{"compound": "WIrTiAl", "space_group": "F-43m", "method": "HISS", "lowest optical-branch frequency at the BZ center (negative for an imaginary mode) [1/cm]": 104.3}
{"compound": "Ta2NbMo5", "space_group": "C2/m", "method": "DFT-PBEsol", "lowest optical-branch frequency at the BZ center (negative for an imaginary mode) [1/cm]": 137.0, "electron-phonon coupling parameter": 0.268, "electronic mean free path ℓ at 300 K [nm]": 17.14}
{"compound": "antiperovskite Ca3SnO", "space_group": "Pm-3m", "system": "[111] axis strained uniaxially by -3%", "method": "DFT-r2SCAN", "lowest optical-branch frequency at the BZ center (negative for an imaginary mode) [1/cm]": 111.9}
{"compound": "Li8SF6", "space_group": "R-3", "method": "PET-MAD-S 1.6 (machine-learned potential)", "lowest optical-branch frequency at the BZ center (negative for an imaginary mode) [1/cm]": 137.0}